Calculated properties

1. clean W(110) vs. amorphous Al<sub>2</sub>O<sub>3</sub> with 7.2 OH/nm², initial uptake of tetrakis(dimethylamido)hafnium after the inhibitor acetic acid (100 Pa; a full layer wherever it stays), precursor pressure of 10 Pa: transition-state theory on r²SCAN+rVV10 (no better than guessing on published processes) (remark: this method missed its lab check on sticking probabilities; first steps on ideal surfaces, not a film's selectivity; one patch of a glass that a learned potential made; the slab has a lower form; this approach missed its lab check on selectivity; uptake on Al2O3 is rough; uptake on W(110) is rough) log10 of the uptake rate ratio of W(110) to Al<sub>2</sub>O<sub>3</sub> at 150 °C -10.4, log10 of the uptake rate ratio of W(110) to Al<sub>2</sub>O<sub>3</sub> at 250 °C -8.7, log10 of the uptake rate ratio of W(110) to Al<sub>2</sub>O<sub>3</sub> at 350 °C -7.5